Simulation summary

melt-quenched amorphous InGaZnO$_4$ (quench rate 270 K/ps), O atom (bonded to 1 In, 2 Ga and 1 Zn; 3.75 Å from the defect) at interstitial H (charge -1; as a hydroxyl; nearest metals Ga at 2.2 Å, In at 2.6 Å, In at 2.6 Å, Zn at 2.9 Å and In at 3.4 Å) by r²SCAN (remark: not checked against measurements; a learned potential made the glass; it may ionize in a larger cell; metals trap two of the electrons, and in HSE06 such forms are almost never as stable as charge +1; without the cell's charged background, about 0.2 eV higher per unit of positive charge; with the core hole its sign may differ) → O 1s BE shift (initial state only) vs. mean O BE of the defect-free film 0.66 eV, defect-induced initial-state shift in the O 1s binding energy of the same atom -0.06 eV